Computed values

PBE0-D3(BJ)//ωB97X-D3(BJ) gives the gas-phase dissociative ionization e⁻ + PH2Me → PHMe + H⁺ + 2 e⁻ (remark: not checked against measurements) a thermochemical threshold energy at 0 K of 16.92 eV.
r²SCAN+rVV10//rev-vdW-DF2 predicts that atomic H adsorbed on Ru(0001) precovered with 7.9 O per nm² (1.02 nm² cell) (remark: the same calculation in rev-vdW-DF2 missed its lab check on clean surfaces) has a formation energy (against H2(g)) of -0.29 eV and a change in adsorption energy from the clean surface (positive if weaker) of 0.44 eV.
RPBE//rev-vdW-DF2 predicts that the dissociation of adsorbed hfac into CF3C(O)CC(CF3)O* and H* on Ir(111) (hfac: hexafluoroacetylacetonate) (remark: not checked against measurements) has a reaction energy (each species adsorbed separately) of -0.44 eV.
r²SCAN + transition-state theory with a kT/h prefactor predicts that O vacancy near the amorphous Al2O3/amorphous InGa3Zn2O8 interface (0.8 Å into the amorphous InGa3Zn2O8 from interface 2, total charge 0, reaction: the O vacancy + H2 → 2 H on its cations) (remark: one path at one site in one model; not checked against measurements) has a log10 of the zero-point-corrected reverse rate per second (at 125 °C) of -4.1 and a log10 of the zero-point-corrected reverse rate per second (at 400 °C) of 3.1.
r²SCAN+rVV10//rev-vdW-DF2 gives the reaction BH* → B* + H* on Mo(110) precovered with 8.9 Cl per nm² (1.12 nm² cell) (remark: the same calculation in rev-vdW-DF2 missed its lab check on clean surfaces' barriers; the barrier may be too high, as the path starts above the reactants' lowest state; the layer rearranges into a higher form than its reference, and a lower one may exist) an activation barrier from the adsorbed reactant of 1.02 eV and an energy of the transition state less that on the clean surface, both relative to the gas of 1.31 eV.
DD-r²SCAN predicts that Ti on Zr's site in monoclinic ZrO2 (P21/c) (in its lowest form at each charge) (remark: the supercell may bias an open shell's anisotropy; not checked against measurements) has a lowest principal value of the elastic dipole (positive if it expands the crystal) (charge -2, Fermi level at the valence band top) of -0.1 eV, a middle principal value of the elastic dipole (positive if it expands the crystal) (charge -2, Fermi level at the valence band top) of 1.0 eV and a highest principal value of the elastic dipole (positive if it expands the crystal) (charge -2, Fermi level at the valence band top) of 10.2 eV.
RPBE ΔSCF on r²SCAN+rVV10 geometries gives a Si atom (bonded to 4 C) of gaseous (hexafluoroacetylacetonato)(vinyltrimethylsilane)copper (Cu(hfac)(vtms)) (isolated molecule) (remark: its lab check passed, but lacked some of these elements) a core-level Si 2p3/2 binding energy (from the vacuum level, calibrated to one measured line) of 105.89 eV and a core-level Si 2p3/2 binding-energy shift (relative to Si bonded to 4 H in gaseous SiH4) of -1.21 eV.
HSE06 gives substitutional Ge on the Cd site in zinc-blende CdS (F-43m) (remark: a further charge may be stable) a highest stable charge of 2 e and a lowest stable charge of 0.00 e.